Simulation summary

## La2TiZnBiAsO2 (I212121)
hybrid DFT (HSE06) results
remark: doubtful: it includes the strain energy of another functional's geometry
energy of mixing from La2TiZnAs2O2 and La2TiZnBi2O2 in the P-4m2 structure: 17.14 meV/atom